| crystal | system | functional | remark | result |
|---|---|---|---|---|
| clean W(110) | reaction MoO2Cl2 → MoOCl2* + O* (dissociative adsorption), 1.13 nm² surface cell | rev-vdW-DF2//r2SCAN+rVV10 | not checked against measurements | ΔE_ads before reaction (negative if bound) -4.60 eV |
| a-Si₃N₄ surface at coverages of 4.3 nm⁻² for NH₂ and 4.3 nm⁻² for NH | etch step (*N)3SiF + HCl(g) → (*N)2SiClF + *NH (HCl breaking the Si-N back bond), fourfold-coordinated Si, initially 1.60 Å from F and 1.73/1.76/1.78 Å from its N neighbors, 1.73 Å bond dissociates, 1.16 nm² simulation cell | RPBE//r2SCAN+rVV10 | not checked against measurements; a proton is already shared or passed in the adsorbed state; one patch of a glass that a learned potential made; one site of one small amorphous model; the surface is metastable, as it has a lower form | energy of adsorption before reaction (negative = favourable) -0.44 eV |
| H-saturated diamond(110) | reaction NH2(g) + H* → NH3(g) (abstraction by a radical) at a surface C atom, 1.07 nm² surface cell | RPBE//r2SCAN+rVV10 | not checked against measurements | ΔE_ads before reaction (negative if bound) 0.02 eV; overall reaction energy, from separated reactants to separated products -0.75 eV; reaction energy ΔE, separated reactants → adsorbed products (before desorption) -0.72 eV; energy of desorption of the gaseous product -0.03 eV |
| clean GaAs(001)-c(4×4)β | reaction Te(C2H5)2(g) → TeC2H5* + C2H5* (dissociative adsorption) at the two atoms of one dimer (bare As and bare As), the dimer is the middle one of its block, 1.28 nm² cell | RPBE//r2SCAN+rVV10 | not checked against measurements | ΔE_ads before reaction (negative if bound) 0.15 eV; reaction energy ΔE, separated reactants → product 0.72 eV |
| hydroxyl-terminated β-Ga₂O₃(010), 5.8 terminal OH and 5.8 bridging OH per nm² | reaction O-H* + AlCl3 → O-AlCl2* + HCl (first ligand exchange), 1.37 nm² surface cell | rev-vdW-DF2//r2SCAN+rVV10 | not checked against measurements | ΔE_ads before reaction (negative if bound) -2.15 eV; overall reaction energy, from separated reactants to separated products -1.44 eV; energy change from the separated reactants to the separated products, at the energetically preferred site found -2.19 eV; reaction energy ΔE, separated reactants → adsorbed products (before desorption) -1.91 eV; energy of desorption of the gaseous product 0.47 eV |
| adsorbate-free NiO(100) | etch step *Ni + *OH + HF(g) → *Ni-F + H2O(g) (HF turning OH into H2O; once the site has reacted with 1 HF), 1.38 nm² surface cell | rev-vdW-DF2//r2SCAN+rVV10 | not checked against measurements; no Hubbard U | adsorption energy of the reactant in the initial state, negative when bound -1.05 eV; net reaction energy including product desorption, relative to the separated reactants 0.43 eV |
| clean Al(111) | reaction H2 → H* + H* (dissociative adsorption), 1.10 nm² surface cell | r2SCAN+rVV10 | not checked against measurements | ΔE_ads before reaction (negative if bound) -0.03 eV; reaction energy ΔE, separated reactants → product 0.42 eV |
| chlorinated monoclinic HfO₂(1̄11) surface at a Cl coverage of 9.2 nm⁻² | ligand transfer Cl* + Zn(CH3)2 → CH3* + ZnCl(CH3), which hands CH3 to a top Hf atom (originally bonded to 4 O and 3 Cl), 1.31 nm² surface cell | rev-vdW-DF2//r2SCAN+rVV10 | not checked against measurements; includes the strain of a crowded layer | adsorption energy of the reactant in the initial state, negative when bound -0.31 eV; ΔE (separated reactants → separated products, most stable surface structure found) 0.47 eV |
| low-cristobalite SiO₂(101) with 4.9 NH₂ per square nanometre | etch step (*O)3Si(OH) + H2O(g) → (*O)2Si(OH)2 + *OH (H2O breaking the Si-O back bond, with a neighbouring group of the surface as the proton's relay), 1.63 nm² surface cell | HSE06-D3(BJ)//r2SCAN+rVV10 | not checked against measurements; the surface is metastable, as it has a lower form | energy of adsorption before reaction (negative = favourable) -0.54 eV; ΔE (separated reactants → product) 0.06 eV; product energy relative to the separated reactants at the best site found -0.02 eV |
| chlorine-passivated germanium (110) surface | reaction PH3(g) + Cl* → PH2* + HCl(g) (exchange with a surface group; the two bonds swap partners) at a surface Ge atom, 1.36 nm² surface cell | r2SCAN+rVV10 | not checked against measurements; includes the strain of a crowded layer | ΔE_ads before reaction (negative if bound) -0.21 eV; overall reaction energy, from separated reactants to separated products 0.05 eV; reaction energy ΔE, separated reactants → adsorbed products (before desorption) -0.15 eV; energy of desorption of the gaseous product 0.20 eV |
| otherwise clean InSb(110) surface | reaction H2(g) + CH3* → H* + CH4(g) (exchange with a surface group; the molecule's H atom bonds to the surface group's C atom, and the rest of the molecule stays on the surface) at a surface In atom, H on an adjacent Sb, 1.80 nm² surface cell | RPBE//r2SCAN+rVV10 | not checked against measurements | ΔE_ads before reaction (negative if bound) 0.04 eV; overall reaction energy, from separated reactants to separated products -0.31 eV; reaction energy ΔE, separated reactants → adsorbed products (before desorption) -0.20 eV; energy of desorption of the gaseous product -0.11 eV |
| ScF3(100) at its fivefold site | ligand transfer F* + BBr3 → Br* + BFBr2, which hands Br to a top Sc atom (originally bonded to 5 F), 1.62 nm² cell | rev-vdW-DF2//r2SCAN+rVV10 | not checked against measurements | adsorption energy of the reactant in the initial state, negative when bound -1.15 eV; net reaction energy including product desorption, relative to the separated reactants -0.56 eV; reaction energy before product desorption, relative to the separated reactants -1.69 eV; ΔE_des of the gaseous product 1.12 eV |
| Si(100)-(2×1) with H-Si-Si-H surface dimers | reaction Si-H* + MnCp2 → Si-Mn(C5H5)* + CpH (ligand exchange on a hydrogen-ended surface), 1.18 nm² surface cell | r2SCAN+rVV10 | not checked against measurements | ΔE_ads before reaction (negative if bound) -0.85 eV; overall reaction energy, from separated reactants to separated products 0.21 eV |
| fluorinated bixbyite Y2O3(111), with 3.1 F per nm² | ligand transfer F* + TiCl4 → Cl* + TiFCl3, which hands Cl to a top Y atom (originally bonded to 3 O and 3 F), 1.94 nm² cell | RPBE//r2SCAN+rVV10 | not checked against measurements; the reagent may bind far more strongly at the surface's O | adsorption energy of the reactant in the initial state, negative when bound -0.75 eV |
| 3C-SiC(001)-2x1, H-covered except at the site | reaction SiH3Cl(g) → SiH3* + Cl* (dissociative adsorption) at the two atoms of one dimer (bare Si and bare Si), 1.52 nm² surface cell | rev-vdW-DF2//r2SCAN+rVV10 | not checked against measurements | ΔE_ads before reaction (negative if bound) -0.54 eV; reaction energy ΔE, separated reactants → product -2.81 eV |
| TiN(111) with a complete O layer at the next N layer's sites and H on 1/3 of the O | reaction O-H* + InMe3 → O-InMe2* + CH4 (first ligand exchange), 0.93 nm² surface cell | r2SCAN+rVV10 | not checked against measurements | ΔE_ads before reaction (negative if bound) -1.28 eV; overall reaction energy, from separated reactants to separated products -2.03 eV; reaction energy ΔE, separated reactants → adsorbed products (before desorption) -2.26 eV; energy of desorption of the gaseous product 0.24 eV |
| HfF4(-111) | ligand transfer F* + AlCl(CH3)2 → Cl* + AlF(CH3)2, which hands Cl to a top Hf atom (originally bonded to 6 F), 1.78 nm² cell | r2SCAN+rVV10 | not checked against measurements | adsorption energy of the reactant in the initial state, negative when bound -1.75 eV; net reaction energy including product desorption, relative to the separated reactants -0.01 eV; reaction energy before product desorption, relative to the separated reactants -1.74 eV; ΔE_des of the gaseous product 1.73 eV |
| otherwise clean InAs(001) with the β2(2×4) reconstruction | reaction AsH2C(CH3)3(g) + CH3* → AsHC(CH3)3* + CH4(g) (exchange with a surface group; the molecule's H atom bonds to the surface group's C atom, and the rest of the molecule stays on the surface) at a surface In atom at the trench's edge, H on an adjacent As, 2.96 nm² surface cell | r2SCAN+rVV10 | not checked against measurements | ΔE_ads before reaction (negative if bound) -0.97 eV; overall reaction energy, from separated reactants to separated products -0.76 eV; reaction energy ΔE, separated reactants → adsorbed products (before desorption) -1.02 eV; energy of desorption of the gaseous product 0.26 eV |
| a-Si₂N₂O (1.7 NH₂ nm⁻², 3.4 OH nm⁻², 3.4 NH nm⁻²) | etch step (*N)(*O)2SiF + HF(g) → (*O)2SiF2 + *NH (HF breaking the Si-N back bond), reacting Si with initial Si–F 1.59 Å, Si–O 1.62 and 1.62 Å and Si–N 1.70 Å, 1.70 Å bond cleaved, 1.18 nm² supercell | RPBE//r2SCAN+rVV10 | not checked against measurements; one patch of a glass that a learned potential made; one site of one small amorphous model; the surface is metastable, as it has a lower form | energy of adsorption before reaction (negative = favourable) -0.48 eV |
| bare rutile SnO2(110) | ligand transfer O* + MoF6 → O-MoF5* + F*, which hands F to a top Sn atom (originally bonded to 5 O), 1.29 nm² cell | r2SCAN+rVV10 | not checked against measurements; sensitive to the slab's thickness | adsorption energy of the reactant in the initial state, negative when bound -1.74 eV; ΔE_rxn (separated reactants → product) -2.06 eV; lowest reaction energy found among the sites, separated reactants to product -2.45 eV |
| adsorbate-free In₀.₅Ga₀.₅As(110) | etch step *AsH + HBr(g) → Br (on 1 In) + *AsH-H (HBr splitting its H-Br bond; once the site has reacted with 1 HBr), 1.46 nm² surface cell | r2SCAN+rVV10 | not checked against measurements; the alloy is an ordered stand-in | energy of adsorption before reaction (negative = favourable) -0.72 eV; ΔE (separated reactants → product) -0.56 eV |
| clean Ta(110) | reaction SiCl4 → SiCl3* + Cl* (dissociative adsorption), 1.23 nm² surface cell | r2SCAN+rVV10 | not checked against measurements | ΔE_ads before reaction (negative if bound) -0.51 eV |
| otherwise clean GaSb(110) surface | reaction AsH3(g) + CH3* → AsH2* + CH4(g) (exchange with a surface group; the molecule's H atom bonds to the surface group's C atom, and the rest of the molecule stays on the surface) at a surface Ga atom, H on an adjacent Sb, 1.58 nm² surface cell | rev-vdW-DF2//r2SCAN+rVV10 | not checked against measurements | ΔE_ads before reaction (negative if bound) -0.51 eV; overall reaction energy, from separated reactants to separated products -0.93 eV; reaction energy ΔE, separated reactants → adsorbed products (before desorption) -1.10 eV; energy of desorption of the gaseous product 0.17 eV |
| clean (101̄0) facet of wurtzite-structure ZnO | ligand transfer O* + WOF4 → O-WOF3* + F*, which hands F to a top Zn atom (originally bonded to 3 O), 1.34 nm² surface cell | RPBE//r2SCAN+rVV10 | not checked against measurements | adsorption energy of the reactant in the initial state, negative when bound -1.06 eV; ΔE_rxn (separated reactants → product) -0.83 eV; lowest reaction energy found among the sites, separated reactants to product -0.87 eV |
| Si₀.₅Ge₀.₅(100)-(2×1) slab with every dimer atom bonded to a single Cl | etch step H(g) → H (on the site's own Si), with the surface's Si-Ge parted (the first reaction of H• near the Si-Ge back bond of (*Ge)(*GeCl)(*Si)SiCl), 1.22 nm² surface cell | rev-vdW-DF2//r2SCAN+rVV10 | not checked against measurements; one random arrangement of the alloy | adsorption energy of the reactant in the initial state, negative when bound -0.07 eV; ΔE_rxn (separated reactants → product) -1.47 eV |
| hydroxylated α-Al2O3(0001), with 15.3 bridging OH per nm² | reaction O-H* + As(NMe2)3 → O-As(NMe2)2* + HNMe2 (first ligand exchange), 1.37 nm² cell | RPBE//r2SCAN+rVV10 | not checked against measurements | pre-reaction adsorption energy (negative = energetically favorable) 0.57 eV; energy of the separated products relative to the separated reactants 0.63 eV; E_rxn at the preferred site among those considered (non-interacting reactants to non-interacting products) 0.50 eV; ΔE (separated reactants → adsorbed products, before desorption) 2.14 eV |
| H-covered InN(0001) | reaction AlCl3(g) + H* → AlCl2* + HCl(g) (exchange with a surface group; the molecule's Cl atom bonds to the surface group's H atom, and the rest of the molecule stays on the surface) at a surface In atom, H on three top atoms in four, 1.30 nm² cell | RPBE//r2SCAN+rVV10 | not checked against measurements | ΔE_ads before reaction (negative if bound) -0.73 eV; overall reaction energy, from separated reactants to separated products 0.25 eV; reaction energy ΔE, separated reactants → adsorbed products (before desorption) 0.32 eV; energy of desorption of the gaseous product -0.07 eV |
| chlorinated rutile TiO2(110), with 2.6 terminal Cl and 2.6 bridging Cl per nm² | etch step *TiCl2 + HF(g) → *TiCl2-F + H (on 1 O), where F is shared with Ti (HF splitting its H-F bond), at a site where one Ti atom starts bonded to O at 1.83, O at 1.84, O at 1.96, O at 2.01, Cl at 2.47, Cl at 2.50 Å, 1.15 nm² cell | HSE06-D3(BJ)//r2SCAN+rVV10 | not checked against measurements; includes the strain of a crowded layer; sensitive to the slab's thickness | adsorption energy of the reactant in the initial state, negative when bound -0.86 eV |
| (001)-oriented tetragonal SrTiO₃ with a clean SrO-terminated surface | etch step CCl4(g) → CCl3 (on 1 Sr) + Cl (on 2 Sr), where the CCl3 is held only through its Cl, with no bond from its C to the surface (CCl4 breaking its C-Cl bond), 1.21 nm² surface cell | HSE06-D3(BJ)//r2SCAN+rVV10 | not checked against measurements | adsorption energy of the reactant in the initial state, negative when bound -0.82 eV; E(lowest product found) − E(separated reactants) for the same dissociation (product bonding may differ from the equation) -0.21 eV |
| otherwise clean AlAs(110) surface | reaction H2(g) + CH3* → H* + CH4(g) (exchange with a surface group; the molecule's H atom bonds to the surface group's C atom, and the rest of the molecule stays on the surface) at a surface Al atom, H on an adjacent As, 1.36 nm² surface cell | HSE06-D3(BJ)//r2SCAN+rVV10 | not checked against measurements | ΔE_ads before reaction (negative if bound) -0.17 eV; overall reaction energy, from separated reactants to separated products 0.16 eV; reaction energy ΔE, separated reactants → adsorbed products (before desorption) -0.15 eV; energy of desorption of the gaseous product 0.31 eV |
| LiF(100) facet | ligand transfer F* + BBr3 → Br* + BFBr2, which hands Br to a top Li atom (originally bonded to 5 F), 1.18 nm² surface cell | RPBE//r2SCAN+rVV10 | not checked against measurements | adsorption energy of the reactant in the initial state, negative when bound 0.06 eV; net reaction energy including product desorption, relative to the separated reactants -0.14 eV; reaction energy before product desorption, relative to the separated reactants 0.03 eV; ΔE_des of the gaseous product -0.17 eV |
| amorphous Ta₂O₅ surface bearing 4.7 OH groups per nm² | reaction O-Ta(NMe2)4* + H2O → O-Ta(NMe2)3(OH)* + HNMe2 (co-reactant's ligand exchange; following O-H* + Ta(NMe2)5 → O-Ta(NMe2)4* + HNMe2; the grafted Ta is bonded to one O and one OH of the surface), 1.27 nm² surface cell | RPBE//r2SCAN+rVV10 | not checked against measurements; one patch of a glass that a learned potential made | ΔE_ads before reaction (negative if bound) 0.55 eV; overall reaction energy, from separated reactants to separated products -0.39 eV; energy change from the separated reactants to the separated products, at the energetically preferred site found -1.44 eV; reaction energy ΔE, separated reactants → adsorbed products (before desorption) -0.09 eV; energy of desorption of the gaseous product -0.30 eV |